tetragonal P42/nmc Hf0.5Zr0.5O2 with Sr substituting 3.12% of the cation sites and charge-compensating vacancies on 1.56% of the O sites, lattice-matched to the polar phase's (001) plane under 0% biaxial strain, own minimum-energy orientation, cation disorder from a single Zr16Hf15SrO63 SQS by r²SCAN+rVV10 (remark: the tetragonal cell is distorted, and is tetragonal only on average) => volume per cation site 33.83 Å³, mean in-plane stress (positive if tensile) 0.0 GPa
adsorbed MoO2Cl2 + adsorbed Si → adsorbed MoO2Cl + adsorbed SiCl on Si-terminated Mo5Si3(110) by RPBE//rev-vdW-DF2 (remark: this method puts whole depositions too far uphill) => reaction energy (each species adsorbed separately) -0.87 eV